Simulation summary

compound & symmetry & theory & mean electron mass [electron masses] & experiment \\
\hline
tetragonal ordered Ba0.5Sr0.5Te2 & P4/nbm, no. 125 & r2SCAN+rVV10 & 0.46 & - \\
monoclinic Br6Cl2PbSr3 & C2/m, no. 12 & r2SCAN+rVV10 & 0.96 & - \\
SiO2 & Ima2 & r²SCAN & 0.62 & SiO2 (amorphous): electron mass = 0.5 m_e (film, tunnelling effective mass, thermally grown thin oxide, Fowler-Nordheim tunnelling) \\
cubic H6InLiRb2 & Fm-3m, no. 225 & r²SCAN & 0.42 & - \\
monoclinic C12H22ClNO4 & P21, no. 4 & r2SCAN+rVV10 & 36.00 & - \\
MgIn2SnBr6 & R3 & r2SCAN+rVV10 & 0.62 & - \\
triclinic C20H36Sn2 & P-1, no. 2 & r2SCAN+rVV10 & 0.82 & - \\
monoclinic Li2MgPuSe4 & P2/m, no. 10 & r²SCAN & 10.00 & - \\
tetragonal LiPSe4Zn & I-4, no. 82 & r2SCAN+rVV10 & 1.00 & - \\
TaWTeSe3 & Pm & r2SCAN+rVV10 & 0.84 & - \\
monoclinic C8H6Br2O4 & P21/c, no. 14 & r2SCAN+rVV10 & 4.60 & - \\
monoclinic IrNbO6Sr2 & P21/m, no. 11 & r²SCAN & 1.10 & - \\
C32H28Co3N6O10 & P-1 & r2SCAN+rVV10 & 6.80 & - \\
trigonal CsH3Rb2 & P-3m1, no. 164 & r2SCAN+rVV10 & 0.52 & - \\
trigonal KO8S2Sc & P-3m1, no. 164 & r²SCAN & 1.50 & - \\
monoclinic Br6Ge2Sr & P21/c, no. 14 & r2SCAN+rVV10 & 1.20 & - \\